- Au2Ca5O8 (space group #139): WC cell volume per atom 13 Å³ per atom
- TlZnCsF4 (space group #107): r²SCAN computed minimum direct band gap 4.922 eV
- ZnBa2TeO6 (space group #225): PET-OMAD-S (machine-learned potential) longitudinal sound velocity v_l (polycrystalline) 5.543 km/s, transverse sound velocity v_t of the polycrystalline aggregate 3.034 km/s, Debye temperature from elastic wave velocities 421.0 K
- CdRb2Cl2Br2 (space group #139): GGA-PBEsol electron effective mass m* 0.44 m0